W<sub>2</sub>Mo<sub>2</sub>CrC<sub>5</sub> (Pm), ordered Amm2 structure with 0% unlike-atom pairs by mBEEF (remark: doubtful: it includes the strain energy of another functional's geometry) => total energy minus that of the Amm2 configuration in which 25% of pairs are unlike 1.496 meV atom⁻¹